| Crystal | Space group | Case | Functional | Surface energy [J/m2] |
|---|---|---|---|---|
| Zn4Ga2Te5 | I4_1/amd | (100)-oriented surface | r²SCAN+rVV10 | 0.56 |